First-principles data

Task: estimate the r2SCAN with HSE06 band edges + a polaron self-interaction correction result for a Sc-for-Mg substitution in cubic Mg1 Se4 Zn3 in #215 (ordered phase of the alloy) (remark: this method missed its lab check on levels).
Answer: zero-phonon line for hole capture in charge state 0 2.42 eV, d$_{FC}$ (hole capture, initial charge state 0) 0.28 eV, mean phonon energy E$_{ph}$ for capture of a hole by the 0 charge state 24 meV, lower limit of the Huang-Rhys parameter for hole capture at q = 0 11.5, classical activation energy for non-radiative capture of a hole by the defect with charge 0 4.09 eV and full width at half maximum of the emission band at 300 K for hole capture at charge 0 0.29 eV

Task: estimate the HISS result for HfO$_2$/GaAs(110) interface with a nearby arsenic vacancy (7.1 Å into the GaAs from interface 1, the upper (110) face of GaAs against HfO$_2$, site bonded to 4 Ga) (remark: one site in one model; a metastable level in HSE06; the defect moves or rebonds away from this site; the same calculation in HSE06 missed its lab check).
Answer: Fermi level position above the GaAs VBM where the stable charge state changes between -1 and -2 1.47 eV and Fermi level position above the GaAs VBM where the stable charge state changes between -2 and -3 0.75 eV

Task: estimate the DFT-HSE06 result for a Ge dangling bond (Ge_3≡Ge•) with added F near the SiO$_2$/Ge(001) interface (Ge side of interface 2, d = 1.0 Å) (remark: one site in one model; the site was built around H, so may be tight; a lower structure may be missing; not checked against measurements).
Answer: reaction energy ΔE for passivation with a reservoir of F$_2$ molecules (Fermi level in the middle of the germanium band gap, negative when exothermic) -3.20 eV and reaction energy ΔE of defect + HF → passivated defect + 1/2 H$_2$ (Fermi level at Ge midgap, negative when exothermic) -0.29 eV

Q: What does HSE06 band edges on the r2SCAN+rVV10 line-up give for tetragonal P4mm PbTiO$_3$ (001) grown on a SrO-terminated SrRuO$_3$(001) bottom electrode and capped with a Pd(001) top electrode, in short circuit (17 cation planes thick, ending in TiO2, cubic perovskite SrRuO3 and fcc Pd strained to fit the film, abrupt single-domain model, polarized toward the top interface) (remark: this method missed its lab check; sensitive to spin; a band edge is near the Fermi level in r2SCAN+rVV10, so carriers may spill into the film)?
A: The electron SBH at the interface on the tail side of the polarization vector is 1.91 eV, the electron barrier Φ$_e$ at the interface with positive bound polarization charge is 0.52 eV, the depth of the valence-band maximum below the electrode Fermi level (P away from the interface) is 0.91 eV and the p-type Schottky barrier with polarisation pointing towards the interface is 2.29 eV.

Q: What does r2SCAN+rVV10 give for a free-standing ZrO$_2$ slab (parent phase: polar orthorhombic Pca21, orientation: (010), cation layers: 6) (polar c axis, 2×1 surface cell (54 Å²), unpassivated, 2 La_Zr + 1 V_O per cell, La in the subsurface (second) cation layer) (remark: not checked against measurements)?
A: The average bond-vector change from doping in cation layer 1, counting from the doped side is 0.60 angstrom, the average bond-vector change from doping in cation layer 2, counting from the doped side is 0.72 angstrom, the average bond-vector change from doping in cation layer 3, counting from the doped side is 0.34 angstrom, the average bond-vector change from doping in cation layer 4, counting from the doped side is 0.09 angstrom, the average bond-vector change from doping in cation layer 5, counting from the doped side is 0.03 angstrom and the average bond-vector change from doping in cation layer 6, counting from the doped side is 0.01 angstrom.

Q: What does DFT-HSE06 give for a Ga vacancy near the interface of SiO2 on GaN(1-100) (6.3 Å into the GaN from interface 1, at a site bonded to 4 N) (remark: one site in one model; a metastable level; a broken-symmetry spin state; this method missed its lab check)?
A: The vertical trap level above E$_V$ of GaN, charge state +1 → 0 is 1.07 eV, the Franck-Condon relaxation energy in charge state 0 after the vertical transition from +1 is 0.36 eV, the vertical trap level above E$_V$ of GaN, charge state 0 → +1 is 0.36 eV, the Franck-Condon relaxation energy in charge state +1 after the vertical transition from 0 is 0.36 eV and the mass-weighted displacement ΔQ between charge states +1 and 0 is 1.8 amu^½ Å.

Task: estimate the PBEsol on r2SCAN geometries result for one additional Ni atom in an amorphous SiOₓ network with x = 1.5 (averaged over cells with only the lowest-energy site of each counted) (remark: not checked against measurements; the glass is a bond-switching model).
Answer: (0/-1) thermodynamic transition level above the valence band edge 2.29 eV

Task: estimate the rev-vdW-DF2 result for the dissociation of adsorbed CH$_2$CCH into adsorbed CHCCH and H on the Al/Ru-terminated RuAl(110) surface (remark: this method missed its lab check).
Answer: E$_a$ from the adsorbed reactant 0.71 eV

Task: estimate the HSE06+D3(BJ) result for an O vacancy near the interface of amorphous HfO$_2$ on monolayer WS$_2$ (6.1 Å into the amorphous HfO2 from interface 1, total charge 0, reaction: the O vacancy + H2 → 2 H on its cations) (remark: one path at one site in one model; the H2 is bound to the site; not checked against measurements).
Answer: E$_{IS}$ − E(site⁰) − E(H$_2$, gas) 0.08 eV, apparent reaction barrier measured from the isolated neutral site and gaseous H$_2$ 0.19 eV and relative energy of the final state (zero: separated neutral site and H$_2$ gas molecule) -1.48 eV

Task: estimate the DFT-r2SCAN result for diffusion of the W self-interstitial along the coincidence interface of tetragonal WSi2(110) with Ti-terminated TiN(111) (commensurate 4:9 interface supercell, rotated 0.2°, TiN strained 1.2%/0.4%) (remark: this method missed its lab check; an idealized interface; may depend on the cell's width; the defect's lowest form includes an antisite, and might come apart).
Answer: E$_{seg}$ relative to the same defect in bulk WSi$_2$ (negative = bound) -3.85 eV

Q: What does rev-vdW-DF2 give for gaseous C18H45B3N6 (SMILES CC(C)N(B1NB(N(C(C)C)C(C)C)NB(N(C(C)C)C(C)C)N1)C(C)C) (from the crystal with space group Cc, 2 formula units per primitive cell)?
A: The magnitude of the molecular dipole is 0.09 D, the lowest harmonic frequency is 17 cm-1 and the mean B-N bond length is 1.445 angstrom.

Task: estimate the rev-vdW-DF2//r2SCAN+rVV10 result for the reaction Sr* + 2 F* + 2 iPrOH(g) → Sr vacancy + Sr(OiPr)2(g) + 2 HF(g) at a top Sr atom (originally bonded to 7 F) on (111) surface of SrF$_2$ (1.29 nm^2 surface supercell) (remark: r2SCAN+rVV10 missed its lab check on which materials etch).
Answer: overall reaction energy, normalized per atom removed 7.58 eV

Task: estimate the DFT-r2SCAN result for the recoil ejection of Cl from the surface of rearranged amorphous Si$_3$N$_4$ with NH$_2$ and NH, then modified by adding 0.9 HCl per nm² (primary knock-on atom Cl, 0.42 Å deeper than the outermost atom, 1 Cl–Si bond to the slab, directed along the normal toward vacuum, 1.16 nm² cell, 0 K) (remark: not checked against measurements; a learned potential made the glass).
Answer: unrelaxed removal energy of neutral Cl (all atoms fixed) 5.01 eV

Q: What does harmonic transition-state theory on RPBE//rev-vdW-DF2 give for the reaction CH2CCH2O* → CHCCH2O* + H* on Co(0001)?
A: The log10 of the forward rate constant in s⁻¹ at 200 °C is 10.0, the log10 of the forward rate constant in s⁻¹ at 300 °C is 10.5, the log10 of the forward rate constant in s⁻¹ at 400 °C is 10.8 and the 300 °C reverse rate constant per site at unit coverages, log10(k/s⁻¹) is 5.4.

Q: What does DD-PBE0 on HSE06 geometries give for a Lu-for-Hf substitution in polar orthorhombic hafnium oxide in #29 (charge +1, spin 1, about C1 symmetry, nucleus: Hf with 7 O at 2.05 to 2.21 Å, 2.16 Å from the atom with the most spin) (remark: a lower, rearranged state exists; the electron may be partly the host's own; the isotropic part lacks core polarization)?
A: The isotropic component of the ¹⁷⁷Hf hyperfine tensor is -10.3 MHz and the ¹⁷⁷Hf anisotropic hyperfine parameter b (A∥ = a + 2b) is 0.35 MHz.

Task: estimate the optB88-vdW//rev-vdW-DF2 result for the reaction HCHO* → HCO* + H* on Rh(111) precovered with 3.0 PF3 per nm² (1.01 nm² cell) (remark: not checked against measurements).
Answer: reaction energy relative to isolated adsorbed species, without coadsorbate interactions -0.40 eV